DFT results

Q: What does v2-sregTM give for ScGeTe4 in Cmc21, No. 36 (under 6 GPa)?
A: The density of states within about 0.4 eV of the Fermi level is 0.380 states/eV per atom.

Task: estimate the PBEsol result for UCaSi4 in C2/c, No. 15.
Answer: density of states within about 0.4 eV of the Fermi level 1.181 states/eV per atom, spin polarisation near the Fermi level 40.69 %, largest spin moment on one atom 1.832 μB and energy relative to the Pmma order 19.08 meV/atom

Q: What does r²SCAN give for GaPdNb6 in R-3, No. 148?
A: The density of states within about 0.4 eV of the Fermi level is 1.173 states/eV per atom.

Task: estimate the TM result for NiCoFe2B4 in Pm, No. 6 (ordered variant in Amm2).
Answer: density of states within about 0.4 eV of the Fermi level 0.458 states/eV per atom, spin polarisation near the Fermi level -2.47 % and largest spin moment on one atom 1.036 μB

Q: What does r²SCAN give for MoNb4Si3C8 in P3m1, No. 156 (biaxially strained by +0.8% in the (0001) plane) (remark: doubtful: the average over energy may be far from the value at the Fermi level itself, and can even change the other way)?
A: The density of states within about 0.4 eV of the Fermi level is 0.437 states/eV per atom.

Q: What does BEEF-vdW give for GaZnRuMn in F-43m, No. 216 (parallel spins)?
A: The density of states within about 0.4 eV of the Fermi level is 0.490 states/eV per atom, the spin polarisation near the Fermi level is -30.82 % and the largest spin moment on one atom is 3.277 μB.

Task: estimate the HISS result for Mn4P3 in C2/m, No. 12 (at the lattice parameters of Mn4As3).
Answer: density of states within about 0.4 eV of the Fermi level 0.332 states/eV per atom, spin polarisation near the Fermi level -5.70 % and largest spin moment on one atom 4.008 μB

Q: What does r2SCAN+D3(BJ) give for Sb4Se3 in R-3m?
A: The density of states within about 0.4 eV of the Fermi level is 0.100 states/eV per atom.

Task: estimate the MS-B86bl result for Hf10In6N in P-31m.
Answer: density of states within about 0.4 eV of the Fermi level 0.734 states/eV per atom

Q: What does r2SCAN+D3(BJ) give for Hf2Zr2S5Te3 in Pm (-2.4% uniaxial strain along [001])?
A: The density of states within about 0.4 eV of the Fermi level is 0.142 states/eV per atom, the energy relative to the unstrained cell is 5.104 meV/atom and the uniaxial stress, positive in tension is -2.559 GPa.

Q: What does LAK give for Pt3NiSi8 in Pm-3m, No. 221?
A: The density of states within about 0.4 eV of the Fermi level is 0.237 states/eV per atom.

Task: estimate the PBEsol result for W6Si3C2N in P2, No. 3 (biaxially strained by +0.5% in the (001) plane).
Answer: density of states within about 0.4 eV of the Fermi level 0.468 states/eV per atom, energy relative to the unstrained cell 0.917 meV/atom and mean in-plane stress, positive in tension 2.110 GPa

Q: What does r²SCAN give for ordered Ti4Si0.5Ge0.5C2S in Imm2, No. 44?
A: The density of states within about 0.4 eV of the Fermi level is 0.365 states/eV per atom.

Task: estimate the TM result for In4Co3FeTi8 in P1, No. 1.
Answer: density of states within about 0.4 eV of the Fermi level 0.867 states/eV per atom

Task: estimate the r2SCAN+SOC result for FeY2C in Immm, No. 71 (ferromagnetic order).
Answer: density of states within about 0.4 eV of the Fermi level 0.575 states/eV per atom, largest spin moment on one atom 1.831 μB and largest orbital moment on one atom, in size 0.038 μB

Task: estimate the MS-PBEl result for InAgIrMg in F-43m, No. 216.
Answer: density of states within about 0.4 eV of the Fermi level 0.391 states/eV per atom

Q: What does LDA give for SnReMo2S8 in Pmm2, No. 25 (Pmm2 ordering, 57% unlike pairs)?
A: The density of states within about 0.4 eV of the Fermi level is 0.381 states/eV per atom.

Task: estimate the WC result for ordered Ta0.5Nb0.5WCo4 in P3m1, No. 156.
Answer: density of states within about 0.4 eV of the Fermi level 1.489 states/eV per atom

Q: What does r2SCAN+D3(BJ) give for V3TiS5Te3 in P3m1, No. 156?
A: The density of states within about 0.4 eV of the Fermi level is 0.458 states/eV per atom, the spin polarisation near the Fermi level is 4.27 % and the largest spin moment on one atom is 1.227 μB.

Task: estimate the r²SCAN result for Sn3AlLa12 in P4/mmm, No. 123.
Answer: density of states within about 0.4 eV of the Fermi level 1.156 states/eV per atom

Q: What does v2-sregTM give for Al4Pt3Ni3Co2 in Pm, No. 6 (under 10 GPa)?
A: The density of states within about 0.4 eV of the Fermi level is 0.665 states/eV per atom, the spin polarisation near the Fermi level is -26.49 % and the largest spin moment on one atom is 1.441 μB.

Q: What does HSE06 give for Ti2SiMoC4 in P3m1 (-2% biaxial strain in the (0001) plane)?
A: The density of states within about 0.4 eV of the Fermi level is 0.246 states/eV per atom.

Q: What does PBEsol give for Co2PtNi9 in P4/mmm?
A: The density of states within about 0.4 eV of the Fermi level is 1.397 states/eV per atom, the spin polarisation near the Fermi level is -64.11 % and the largest spin moment on one atom is 1.764 μB.

Q: What does AM05 give for ZnPtFeTi in F-43m, No. 216?
A: The density of states within about 0.4 eV of the Fermi level is 0.402 states/eV per atom.

Q: What does AM05 give for Ti3Co5Al4 in Pmm2 (+4.5% biaxial strain in the (010) plane)?
A: The density of states within about 0.4 eV of the Fermi level is 0.755 states/eV per atom, the spin polarisation near the Fermi level is -2.40 % and the largest spin moment on one atom is 0.161 μB.

Q: What does AM05 give for MoCuSe4 in P-1, No. 2?
A: The density of states within about 0.4 eV of the Fermi level is 0.516 states/eV per atom.

Task: estimate the PBEsol result for Ti4GeN2 in Cmcm, No. 63 (under uniaxial strain of -1.5% in the [100] direction).
Answer: density of states within about 0.4 eV of the Fermi level 0.504 states/eV per atom

Q: What does HSE12 give for ordered TiTa0.5Nb0.5Co6 in P4/mmm, No. 123 (under uniaxial strain of +1.6% in the [100] direction)?
A: The density of states within about 0.4 eV of the Fermi level is 0.193 states/eV per atom.

Q: What does mBEEF give for Nb3CaBa2O9 in P-3m1, No. 164?
A: The density of states within about 0.4 eV of the Fermi level is 0.251 states/eV per atom.

Task: estimate the PBEsol result for GaNi2S3 in Cc, No. 9.
Answer: density of states within about 0.4 eV of the Fermi level 0.757 states/eV per atom

Task: estimate the PBEsol result for Sn6Ge7Pb3 in Pm, No. 6.
Answer: density of states within about 0.4 eV of the Fermi level 0.225 states/eV per atom

Task: estimate the v2-sregTM result for MoW4TaAs6 in P3m1, No. 156.
Answer: density of states within about 0.4 eV of the Fermi level 0.994 states/eV per atom